First-principles data

Task: estimate the r2SCAN+rVV10//rev-vdW-DF2 result for the reaction Mo(CH2CHCH2)3* → Mo(CH2CHCH2)2* + CH2CHCH2* on Mo(110) (remark: the same calculation in rev-vdW-DF2 missed its lab check).
Answer: forward activation barrier from the adsorbed reactant 0.07 eV

Q: What does BEEF-vdW on rescaled rev-vdW-DF2 geometries give for atomic fluorine incorporated interstitially just below the (111)-oriented Cu surface (2.0 F atoms/nm², most stable site up to 2.15 Å deep) (remark: the same calculation in rev-vdW-DF2 missed its lab check on pure metals)?
A: The formation energy of absorbed fluorine from HF(g) with ½ H$_2$(g) as byproduct (negative means exothermic) is 2.15 eV and the energy difference ΔE with respect to F at the surface adsorption site is 2.44 eV.

Task: estimate the optB88-vdW//rev-vdW-DF2 result for CCHCHC/Ru(10$\bar{1}$5) (remark: the same calculation in rev-vdW-DF2 missed its lab check).
Answer: E$_{form}$ using CH$_4$ gas and H$_2$ gas as references 3.35 eV

Task: estimate the rev-vdW-DF2 result for a bilayer of WSSe (S-W-Se from the bottom) on WSSe (Se-W-S from the bottom) midway between AbA BcB and AbA CaC stacking (sites lettered from the bottom, anions in capitals, doped by two symmetric gates, carriers at 300 K, atoms held fixed) (remark: not checked against measurements).
Answer: electronic free energy vs. AbA BcB stacking at 3×10¹³ e⁻/cm² 16.73 meV per unit cell

Task: estimate the HSE06 on r2SCAN geometries result for a Zn atom (bonded to 3 O; to 4 O without the defect; 1.57 Å from the defect) at an O vacancy holding one H (charge -1; as H on metal; the missing O was bonded to 1 Ga and 2 Zn; nearest metals Zn at 1.6 Å, Ga at 1.6 Å, Zn at 2.2 Å, Zn at 2.6 Å and In at 3.3 Å) in amorphous In-Ga-Zn oxide (In:Ga:Zn = 2:1:1) (remark: such values missed their lab check; a learned potential made the glass; the structure isn't a minimum in HSE06; it may ionize in a larger cell; metals trap two of the electrons, and in HSE06 such forms are almost never as stable as charge +1).
Answer: C_Q(⁶⁷Zn) 30.8 MHz

Q: What does B2GP-PLYP-D3(BJ)//ωB97X-D3(BJ) give for gaseous Rh(MeCp)(C2H4) (name: (ethylene)(methylcyclopentadienyl)rhodium) (remark: not checked against measurements)?
A: The vertical ionization potential is 6.87 eV, the adiabatic IE is 6.57 eV, the EA_vert is 0.56 eV, the AEA is 0.84 eV and the VDE of the anion is 1.31 eV.

Q: What does DFT (LDA) give for layered perovskite Sr$_4$Ti$_3$O$_{10}$ (Ruddlesden-Popper) with 2 La in place of Sr and 2 Al in place of Ti for every 2 formula units (lowest arrangement found, stress-free, space group P1, the ideal Ruddlesden-Popper cell's axes a ≤ b) (remark: the same calculation in PBEsol on the r2SCAN+rVV10 structure missed its lab check; its symmetry isn't settled)?
A: The high-frequency dielectric constant along a is 5.20, the electronic dielectric constant ε$_∞$ along b is 5.20 and the optical-frequency dielectric constant for E ∥ c is 5.00.

Q: What does PW6B95-D3(BJ)//ωB97X-D3(BJ) give for WOCl$_4$ + SiHCl$_3$ → WO(SiCl$_3$)Cl$_3$ + HCl (silylation, gas phase) (remark: not checked against measurements)?
A: The enthalpy of the singlet transition state relative to the separated reactants at 298 K is 144.3 kJ mol⁻¹.

Q: What does DFT-r2SCAN give for N-doped amorphous In-Ga-O (one N_O, In:Ga = 3:1) (charge -1, as a nitride ion, with N bonded to Ga at 1.91 Å, In at 2.14 Å, In at 2.17 Å, In at 2.21 Å) (remark: a learned potential made the glass)?
A: The highest harmonic LVM wavenumber of the defect in a rigid host is 634 1/cm and the Bader effective charge of that N is -1.52 e.

Task: estimate the ωB97M(2)//PBE0-D3(BJ) result for the gas-phase reaction Ru(hfac)2(CO)2 + NH3 → Ru(NH2)(hfac)(CO)2 + Hhfac (hfac: hexafluoroacetylacetonato) (remark: not checked against measurements).
Answer: molar enthalpy of reaction, Δ_rH_m, at 298 K 158.7 kJ mol⁻¹

Task: estimate the r2SCAN+rVV10 result for the band of the symmetric Ge-H stretch of GeH3 bonded to Si (one mode per cell) at the reacting site after the step GeH4(g) → GeH3* + H* (at two bonded surface atoms (bare Si and bare Si)) on otherwise H-covered Si(110) (1.3 nm² cell) (remark: the product may have lower forms).
Answer: average length of the stretching bonds 1.532 angstrom and axial component of the bond's Cartesian interatomic force constant 15.5 eV/Å²

Task: estimate the r2SCAN+rVV10 result for a substrate-free ZrO$_2$ film with a thickness of 2 cation layers, cut parallel to the (111) plane of the polar Pca21 crystal (polar axis c, with 4 H2O taken up on each face per 46 Å² cell) (remark: not checked against measurements).
Answer: projection of the mid-slab polar displacement onto its bulk direction, normalized by the bulk magnitude 69 %, mid-film cation–anion polar displacement (in-plane magnitude) 0.211 angstrom and polar cation shift u$_⊥$ w.r.t. anions (film center, toward the + face) 0.049 angstrom